Computed values

Compound  Space group  Method  Mean energy for a set of vacant lattice sites [eV]
cubic Ge3Sc4  I-43d, #220  r2SCAN+rVV10  2.48
orthorhombic GeNi5  Cmme, #67  DFT (r2SCAN)  0.92